Computed values

Boltzmann equation in r2SCAN+U gives CoCu2SiO5 (C2/m) (remark: without scattering by spins) a κ_lat anisotropy ratio (max/min) at 300 K from BTE calculations using r2SCAN with a Hubbard U correction of 2.86, a smallest principal value of the lattice thermal conductivity tensor at 300 K from the Boltzmann transport equation with r²SCAN+U of 2.54 W m-1 K-1 and an isotropically averaged lattice contribution to the thermal conductivity at 300 K (DFT+U, r2SCAN functional) of 4.70 W m-1 K-1. Boltzmann equation in r2SCAN+U gives α-copper(II) orthovanadate (remark: without scattering by spins) a κ_lat anisotropy ratio (max/min) at 300 K from BTE calculations using r2SCAN with a Hubbard U correction of 2.84, a smallest principal value of the lattice thermal conductivity tensor at 300 K from the Boltzmann transport equation with r²SCAN+U of 1.45 W m-1 K-1 and an isotropically averaged lattice contribution to the thermal conductivity at 300 K (DFT+U, r2SCAN functional) of 2.80 W m-1 K-1. Boltzmann equation in r2SCAN+U predicts that Sr2MnHfO6 (I4/m) (remark: without scattering by spins) has a κ_lat anisotropy ratio (max/min) at 300 K from BTE calculations using r2SCAN with a Hubbard U correction of 1.13, a smallest principal value of the lattice thermal conductivity tensor at 300 K from the Boltzmann transport equation with r²SCAN+U of 3.90 W m-1 K-1 and an isotropically averaged lattice contribution to the thermal conductivity at 300 K (DFT+U, r2SCAN functional) of 4.07 W m-1 K-1. Boltzmann equation in r2SCAN+U gives SrZnMn(PO4)2 (P-1) (remark: without scattering by spins) a κ_lat anisotropy ratio (max/min) at 300 K from BTE calculations using r2SCAN with a Hubbard U correction of 1.24, a smallest principal value of the lattice thermal conductivity tensor at 300 K from the Boltzmann transport equation with r²SCAN+U of 1.98 W m-1 K-1 and an isotropically averaged lattice contribution to the thermal conductivity at 300 K (DFT+U, r2SCAN functional) of 2.21 W m-1 K-1.